Calculated properties

Task: estimate the N12 result for the Cs-Rb-K-Bi compound Cs4RbKBi2 (P-6m2).
Answer: density of states within about 0.4 eV of the Fermi level 0.854 states/eV per atom